{"compound": "BeSe", "space_group": "F-43m, No. 216", "system": "brittle cleavage parallel to the (110) crystallographic plane, cleavage across an interplanar gap of 1.83 Å, exposing Be and Se atoms on each side", "method": "r2SCAN", "remark": "on a k-mesh that may miss the band edges", "computed band gap at a rigid opening of 0.15 Å [eV]": 3.11, "computed band gap at a rigid opening of 0.3 Å [eV]": 3.09, "computed band gap at a rigid opening of 0.45 Å [eV]": 3.07, "computed band gap at a rigid opening of 0.54 Å [eV]": 3.05, "computed band gap at a rigid opening of 0.6 Å [eV]": 3.04, "computed band gap at a rigid opening of 0.8 Å [eV]": 3.01}
{"compound": "Si2CN4", "space_group": "Aea2, No. 41", "system": "tin at the carbon position (Sn_C), Δμ_Sn = 0 eV, Δμ_C = 0 eV, relative to the elemental phases", "method": "r2SCAN with HSE06 band edges", "remark": "the host itself is unstable; the chemical potentials are unsure; not converged with the cell's size; an unsure finite-size correction; not checked against measurements", "E_form at the VBM (q = +3) [eV]": 3.18}
{"compound": "α-cristobalite SiO2(101) surface with 4.9 single silanol groups per nm²", "system": "band of the O-H stretch of hydrogen-bonded OH bonded to Si (one mode per cell) at the reacting site before the step O-HfCl3* + HCOOH → O-HfCl2(O2CH)* + HCl (earlier: HfCl4 binds at O-H and loses Cl as HCl), in-plane cell area of 1.6 nm²", "method": "rev-vdW-DF2", "remark": "not checked against measurements", "IR band intensity per simulation cell (electric field along the surface normal) [km/mol]": 120}
{"compound": "Pd at the coincidence interface of Mo(110) with O-terminated α-quartz SiO2(0001)", "system": "one solute atom per 1.19 nm², matched at 17:6 surface cells, rotated by 4.7°, SiO2 strained by -0.9% and -4.3%", "method": "r2SCAN", "remark": "this method missed its lab check; an idealized interface, with no sites tried inside the SiO2; the partner has distorted; the conductor would break within itself first; the fracture surfaces are metastable; the bare oxygen-rich face may have a lower form", "effect of solute on work of separation, per solute atom, Rice-Wang (positive = cohesion-enhancing, negative = embrittling), Mo-side fracture surface carrying the solute [eV]": -1.05, "change in the Griffith work of interfacial separation due to the solute (solute on the Mo fracture surface) [J m⁻²]": -0.14}